Simulation summary

crystal; functional; remark; harmonic Gibbs free energy of adsorption at 10 Pa and 200 °C [eV]; harmonic Gibbs free energy of adsorption at 10 Pa and 300 °C [eV]; harmonic Gibbs free energy of adsorption at 10 Pa and 400 °C [eV]
CH3CH2CH3 adsorbed on Mo(110); r2SCAN+rVV10//rev-vdW-DF2; the same calculation in rev-vdW-DF2 missed its lab check on binding energies; 0.60; 0.82; 1.03
surface-bound SiBr2 on silicon-terminated C54-TiSi2(111); r2SCAN+rVV10//rev-vdW-DF2; "the same calculation in rev-vdW-DF2 missed its lab check on binding energies; some starts fell apart, so it may be short-lived"; -0.94; -0.68; -0.42
CH3 on Al-terminated γ-TiAl(110); r2SCAN+rVV10//rev-vdW-DF2; "the same calculation in rev-vdW-DF2 missed its lab check on binding energies; the slab's lower magnetic state isn't used"; -0.55; -0.34; -0.12
CH3CHCH2 adsorbed on the Ru(10-15) surface; optB88-vdW//rev-vdW-DF2; the same calculation in rev-vdW-DF2 missed its lab check on binding energies; -0.52; -0.27; -0.01
NO adsorbed on the Rh(111) surface; rev-vdW-DF2; this method missed its lab check on binding energies; -1.44; -1.18; -0.94
CH2CCHCCH adsorbate on the Al/Rh-terminated RhAl(110) facet; r2SCAN+rVV10//rev-vdW-DF2; the same calculation in rev-vdW-DF2 missed its lab check on binding energies; -2.13; -1.81; -1.49
AlHI2 adsorbate on the Al/Sc-terminated Al3Sc(111) facet; RPBE//rev-vdW-DF2; "the same calculation in rev-vdW-DF2 missed its lab check on binding energies; some starts fell apart, so it may be short-lived"; 0.07; 0.33; 0.58
Si3H8 adspecies on the Si termination of CoSi2(111); optB88-vdW//rev-vdW-DF2; "the same calculation in rev-vdW-DF2 missed its lab check on binding energies; an adsorbed state has a lower form, perhaps behind a barrier"; 0.61; 0.86; 1.10